- monoclinic ZnN6 (space group C2): r²SCAN with independent particles and HSE06's gap Abbe number 24.9, spread of the onset of absorption between polarisations 0.07 eV, electronic permittivity by independent particles 3.44, limiting solar efficiency of a film 500 nm thick 0.0 %, absorption coefficient at 589 nm 0.00 per μm
- Sr2Mg3H10 (space group C2/m): r²SCAN with independent particles and HSE06's gap Abbe number 20.3, spread of the onset of absorption between polarisations 0.11 eV, electronic permittivity by independent particles 3.76, limiting solar efficiency of a film 500 nm thick 0.0 %, absorption coefficient at 589 nm 0.00 per μm
- tetragonal Ta9O25P (space group I-4): r²SCAN with independent particles and HSE06's gap Abbe number 28.4, spread of the onset of absorption between polarisations 0.26 eV, electronic permittivity by independent particles 4.15, limiting solar efficiency of a film 500 nm thick 0.0 %, absorption coefficient at 589 nm 0.00 per μm
- orthorhombic Mg3Te2Se (space group Cmc2_1): r²SCAN with independent particles and HSE06's gap Abbe number 13.7, spread of the onset of absorption between polarisations 0.06 eV, electronic permittivity by independent particles 4.95, limiting solar efficiency of a film 500 nm thick 1.6 %, absorption coefficient at 589 nm 0.00 per μm
- tetragonal HgMg3Te4 (space group I-42m): r²SCAN with independent particles and G0W0's gap Abbe number 8.5, spread of the onset of absorption between polarisations 0.02 eV, electronic permittivity by independent particles 5.66, limiting solar efficiency of a film 30 nm thick 2.3 %, absorption coefficient at 589 nm 0.00 per μm
- orthorhombic Sc2Ba2O5 (space group Ima2): r²SCAN with independent particles and HSE06's gap Abbe number 34.1, spread of the onset of absorption between polarisations 0.31 eV, electronic permittivity by independent particles 3.77, limiting solar efficiency of a film 500 nm thick 0.0 %, absorption coefficient at 589 nm 0.00 per μm
- NaFeO2 (space group P41212): r²SCAN+U with independent particles and r²SCAN+U's gap Abbe number 11.4, spread of the onset of absorption between polarisations 0.04 eV, electronic permittivity by independent particles 3.65, absorption coefficient at 589 nm 0.00 per μm, limiting solar efficiency of a film 30 nm thick 0.46 %
- rhombohedral InNaS2 (space group R-3m): r²SCAN with independent particles and HSE06's gap Abbe number 18.0, spread of the onset of absorption between polarisations 0.21 eV, electronic permittivity by independent particles 5.47, limiting solar efficiency of a film 500 nm thick 0.8 %, absorption coefficient at 589 nm 0.00 per μm